Calculated properties

1. the gas-phase dissociative electron attachment e⁻ + MoCl4 → MoCl3 + Cl⁻: ωB97M-V//ωB97X-D3(BJ) (remark: not checked against measurements) thermochemical threshold Eth(0 K) -0.28 eV
2. gas-phase electron-impact dissociative ionization e + S(O)H → SH⁺ + O + 2e: CCSD(T)//ωB97X-D3(BJ) (remark: not checked against measurements) thermochemical threshold Eth(0 K) 14.45 eV
3. electron-attachment-induced fragmentation of vapor-phase GaH2Br into GaHBr⁻ and neutral H: PBE0-D3(BJ)//ωB97X-D3(BJ) (remark: not checked against measurements) thermochemical threshold Eth(0 K) 1.16 eV
4. dissociative electron attachment to gas-phase CrOCl4 yielding Cl⁻ and CrOCl3: B2GP-PLYP-D3(BJ)//ωB97X-D3(BJ) (remark: not checked against measurements; spin-contaminated) thermochemical threshold Eth(0 K) -2.22 eV
5. dissociative electron attachment to gas-phase CH2OH yielding H⁻ and HCHO, parent molecule: hydroxymethyl radical: ωB97M-V//ωB97X-D3(BJ) (remark: not checked against measurements) thermochemical threshold Eth(0 K) 0.49 eV
6. gas-phase dissociative electron attachment e⁻ + LaMe → La + CH3⁻: PBE0-D3(BJ)//ωB97X-D3(BJ) (remark: not checked against measurements; an atom's spin-orbit lowering may be too small) thermochemical threshold Eth(0 K) 2.70 eV
7. the gas-phase dissociative electron attachment e⁻ + CHF2CHF2 → CHF2CF2 + H⁻, parent molecule: 1,1,2,2-tetrafluoroethane: CCSD(T)//ωB97X-D3(BJ) (remark: not checked against measurements) thermochemical threshold Eth(0 K) 3.70 eV
8. gas-phase dissociative electron attachment e⁻ + TaEtCl2 → TaEtCl + Cl⁻: CCSD(T)//ωB97X-D3(BJ) (remark: not checked against measurements; a ground state's spin is unsure; spin-contaminated) thermochemical threshold Eth(0 K) 1.16 eV
9. Cl⁺ + Rh + 2e⁻ channel in the electron ionization of gas-phase RhCl: ωB97M-V//ωB97X-D3(BJ) (remark: not checked against measurements; a ground state's spin is unsure; an atom's spin-orbit lowering may be too small) thermochemical threshold Eth(0 K) 16.72 eV
10. the gas-phase ion-pair formation e⁻ + Nb(NtBu)H → NbH⁻ + NtBu⁺ (rearranged) + e⁻: B2GP-PLYP-D3(BJ)//ωB97X-D3(BJ) (remark: not checked against measurements; a ground state's spin is unsure; spin-contaminated) thermochemical threshold Eth(0 K) 11.13 eV
11. ZrF + H⁺ + 2e⁻ channel in the electron ionization of gas-phase ZrHF: r2SCAN-D4//ωB97X-D3(BJ) (remark: not checked against measurements; a ground state's spin is unsure) thermochemical threshold Eth(0 K) 16.69 eV
12. gas-phase dissociative ionization e⁻ + CNMe → NMe⁺ (rearranged) + C + 2 e⁻, parent molecule: methyl isocyanide: ωB97M-V//ωB97X-D3(BJ) thermochemical threshold Eth(0 K) 16.36 eV
13. dissociative electron ionisation of an isolated FeCl2(CO)3 molecule into FeCl2(CO)2⁺, neutral CO and 2 outgoing electrons: PBE0-D3(BJ)//ωB97X-D3(BJ) (remark: not checked against measurements; a ground state's spin is unsure) thermochemical threshold Eth(0 K) 9.15 eV
14. gas-phase ion-pair formation e⁻ + MoCp(OH)2 → MoCp(OH)⁺ + OH⁻ + e⁻: ωB97M-V//ωB97X-D3(BJ) (remark: not checked against measurements; a ground state's spin is unsure) thermochemical threshold Eth(0 K) 8.25 eV
15. dissociative electron ionisation of an isolated IrF(NH2) molecule into IrF⁺, neutral NH2 and 2 outgoing electrons: B2GP-PLYP-D3(BJ)//ωB97X-D3(BJ) (remark: not checked against measurements; a ground state's spin is unsure; spin-contaminated) thermochemical threshold Eth(0 K) 13.16 eV
16. gas-phase dipolar dissociation e⁻ + Mo(CO)(PF3) → Mo(PF3)⁻ + CO⁺ + e⁻: r2SCAN-D4//ωB97X-D3(BJ) (remark: not checked against measurements; a ground state's spin is unsure) thermochemical threshold Eth(0 K) 15.06 eV
17. EI fragmentation HfCl(NH2)2 + e⁻ → [NH2]⁺ + HfCl(NH2) + 2e⁻ (gas phase): r2SCAN-D4//ωB97X-D3(BJ) (remark: not checked against measurements; the spin-orbit correction may lower a closed shell slightly too much) thermochemical threshold Eth(0 K) 15.66 eV
18. gas-phase dissociative ionization e⁻ + Mo(MeCp)(CO)2 → Mo(MeCp)(CO)⁺ + CO + 2 e⁻: r2SCAN-D4//ωB97X-D3(BJ) (remark: not checked against measurements) thermochemical threshold Eth(0 K) 8.66 eV
19. gas-phase dissociative electron attachment e⁻ + 1,3-C4F6 → CF2CFCCF2 + F⁻, parent molecule: hexafluoro-1,3-butadiene: CCSD(T)//ωB97X-D3(BJ) (remark: not checked against measurements) thermochemical threshold Eth(0 K) 1.33 eV
20. the gas-phase dissociative electron attachment e⁻ + Ga(allyl)3 → Ga(allyl)2⁻ + allyl: ωB97M-V//ωB97X-D3(BJ) (remark: not checked against measurements) thermochemical threshold Eth(0 K) 0.84 eV
21. electron-induced dipolar dissociation of gaseous C2H5I into CH2I⁺ and CH3⁻, parent molecule: iodoethane: B2GP-PLYP-D3(BJ)//ωB97X-D3(BJ) (remark: not checked against measurements) thermochemical threshold Eth(0 K) 12.08 eV
22. the gas-phase dissociative ionization e⁻ + NbO(OMe)2 → Nb(OMe)2 + O⁺ + 2 e⁻: r2SCAN-D4//ωB97X-D3(BJ) (remark: not checked against measurements) thermochemical threshold Eth(0 K) 20.99 eV
23. gas-phase ion-pair formation e⁻ + Li(allyl) → Li⁺ + allyl⁻ + e⁻: r2SCAN-D4//ωB97X-D3(BJ) (remark: not checked against measurements) thermochemical threshold Eth(0 K) 7.02 eV
24. the gas-phase ion-pair formation e⁻ + C2H5I → C2H5⁺ + I⁻ + e⁻, parent molecule: iodoethane: ωB97M-V//ωB97X-D3(BJ) (remark: not checked against measurements) thermochemical threshold Eth(0 K) 7.35 eV
25. gas-phase dissociative ionization e⁻ + SiH2(iPr) → SiH(iPr)⁺ + H + 2 e⁻: ωB97M-V//ωB97X-D3(BJ) (remark: not checked against measurements) thermochemical threshold Eth(0 K) 10.65 eV
26. EI fragmentation Se(OH)2 + e⁻ → [OH]⁺ + Se(OH) + 2e⁻ (gas phase): B2GP-PLYP-D3(BJ)//ωB97X-D3(BJ) (remark: not checked against measurements) thermochemical threshold Eth(0 K) 15.74 eV
27. F⁺ ejection from gaseous CH2=CF under electron impact (products: CH2C + F⁺ + 2 e⁻), parent molecule: 1-fluorovinyl radical: ωB97M-V//ωB97X-D3(BJ) (remark: not checked against measurements) thermochemical threshold Eth(0 K) 21.23 eV
28. the gas-phase dissociative electron attachment e⁻ + AsHF → AsH + F⁻: r2SCAN-D4//ωB97X-D3(BJ) (remark: not checked against measurements) thermochemical threshold Eth(0 K) 0.95 eV
29. the gas-phase dissociative ionization e⁻ + GeS → Ge + S⁺ + 2 e⁻: B2GP-PLYP-D3(BJ)//ωB97X-D3(BJ) (remark: not checked against measurements; an atom's spin-orbit lowering may be too small) thermochemical threshold Eth(0 K) 15.87 eV
30. EI fragmentation Mo(CO)6 + e⁻ → [CO]⁺ + Mo(CO)5 + 2e⁻ (gas phase): B2GP-PLYP-D3(BJ)//ωB97X-D3(BJ) (remark: not checked against measurements) thermochemical threshold Eth(0 K) 15.79 eV
31. gas-phase dissociative ionization e⁻ + GaCl2(NEtMe) → GaCl2⁺ + NEtMe + 2 e⁻: ωB97M-V//ωB97X-D3(BJ) (remark: not checked against measurements) thermochemical threshold Eth(0 K) 11.23 eV
32. dissociative attachment (e + OsO → Os⁻ + O, gas phase): B2GP-PLYP-D3(BJ)//ωB97X-D3(BJ) (remark: not checked against measurements; a ground state's spin is unsure; lacks the spin-orbit correction) thermochemical threshold Eth(0 K) 4.28 eV